bare TiN(100) vs. a-SiO<sub>2</sub>, σ(OH) = 4.1 nm⁻², initial uptake of (benzene)(1,3-cyclohexadiene)ruthenium after the inhibitor bis(dimethylamino)dimethylsilane (100 Pa; a layer with a one-molecule gap in each cell wherever it stays), precursor supplied at 10 Pa by transition-state theory on r2SCAN+rVV10 (no better than guessing on published processes) (remark: this method missed its lab check on sticking probabilities; first steps on ideal surfaces, not a film's selectivity; one patch of a glass that a learned potential made; the limits are for a further step that takes 1 s or no time; the slab has a lower form; this approach missed its lab check on selectivity; uptake on SiO2 is rough; uptake on TiN(100) is rough) → lower end of the estimated range of log10 of the TiN(100) versus SiO<sub>2</sub> uptake-rate ratio at 350 °C 14.8, upper end of the estimated range of log10 of the TiN(100)-to-SiO<sub>2</sub> uptake rate ratio at 350 °C 17.4
amorphous Si<sub>3</sub>N<sub>4</sub> surface with 4.3 NH<sub>2</sub> nm⁻² and 4.3 NH nm⁻², reaction Ru(dmbd)(CO)3 → Ru(dmbd)(CO)2* + CO (Ru(dmbd)(CO)3 = tricarbonyl(2,3-dimethylbutadiene)ruthenium) at a full inhibitor layer of acetylacetone (enol) (bound by Hacac + NH2* → C5H7O2* + NH3; 3.4 per nm²), less one molecule per cell,, 1.16 nm² periodic slab model by ωB97M-V//r2SCAN+rVV10 (remark: not checked against measurements; a higher saddle may lie on the way; a spectator ligand has slipped on or left its metal; from a constrained structure, not a true saddle; its edge-sharing tetrahedra may be unusually reactive; one patch of a glass that a learned potential made; the constraint may raise the top; the slab has a lower form; the true top may be higher) → apparent barrier (transition state vs. separated reactants) 2.70 eV, ΔE‡ (from the adsorbed state) 3.56 eV, ΔE<sub>TS</sub> = E<sub>TS</sub>(with inhibitor) − E<sub>TS</sub>(without inhibitor), best site on each surface 1.45 eV
a-GaZnO (Ga:Zn = 1:2), Ga atom (bonded to 4 O; 2.96 Å from the defect) at an O vacancy holding one H (charge +1; as H on metal; the missing O was bonded to 2 Ga and 1 Zn; nearest metals Ga at 1.7 Å, Zn at 2.9 Å, Ga at 3.0 Å, Zn at 3.4 Å and Zn at 3.4 Å) by DFT-r2SCAN (remark: not checked against measurements; a learned potential made the glass; without the cell's charged background, about 0.2 eV higher per unit of positive charge; with the core hole its sign may differ) → initial-state Ga 1s core-level shift (CLS) from the mean Ga binding energy in the defect-free film 0.33 eV, initial-state chemical shift of the Ga 1s XPS binding energy from the same atom's defect-free value 0.00 eV
the gas-phase dissociative electron attachment e⁻ + RhCl(NH2) → RhCl⁻ + NH2 by B2GP-PLYP-D3(BJ)//ωB97X-D3(BJ) (remark: not checked against measurements; a ground state's spin is unsure) → thermochemical threshold E<sub>th</sub>(0 K) 1.04 eV
the Σ3 (111)[1-10] symmetric tilt grain boundary in CsCl-type NiAl by RPBE (remark: not checked against measurements) → excess energy of the grain boundary per unit area 0.688 J/m2
gas-phase reaction TaF5 + H2O → TaF4(OH) + HF by PBE0-D3(BJ) → transition-state imaginary wavenumber (magnitude) 402 cm⁻¹, breaking O-H bond length in the transition state 1.332 Å, breaking Ta-F bond length in the transition state 2.202 Å, F-H distance of the forming bond at the TS 1.066 Å, Ta-O distance of the forming bond at the TS 2.039 Å
reaction Ti(CH3)* + H* → Ti* + CH4* on Si-terminated C49-TiSi2(021) (axes a < c < b) by RPBE//rev-vdW-DF2 (remark: this method puts whole depositions too far uphill) → energy change of the surface reaction, each species adsorbed on its own -0.12 eV
an isolated pair of neutral Te and Os atoms, lowest electronic state found, head-on collision, by centre-of-mass energy by scalar-relativistic r2SCAN (remark: not checked against measurements) → minimum approach distance at an energy of 300 eV 1.009 Å, minimum approach distance at an energy of 1000 eV 0.756 Å, minimum approach distance at an energy of 3000 eV 0.557 Å